{"formula": "ordered Ba0.5Ca0.5ZrO3", "sg": "P4/mmm, tetragonal", "case": "under 4 GPa pressure", "xc": "PBEsol", "calculated energy gap [eV]": 3.19}
{"formula": "NaBrF", "sg": "I4/mmm", "case": "at 1.5 GPa", "xc": "GW (G0W0@PBE)", "calculated energy gap [eV]": 3.27}